antiperovskite Mn3RhN (Pm-3m), (100) surface by RPBE -> hydrogen adsorption energy calculated with the RPBE functional -0.52 eV, nitrogen adsorption energy calculated with the RPBE functional -0.54 eV, RPBE adsorption energy difference E_ads(H) − E_ads(N) 0.02 eV